Calculated properties

ordered SnSe1.5S0.5 in P-1; r²SCAN+rVV10; formation energy relative to the convex hull: 10 meV atom⁻¹; cohesive energy per atom: 3.47 eV/atom; density ρ: 5.39 g/cm3; formation energy per atom including spin-orbit coupling: -0.448 eV/atom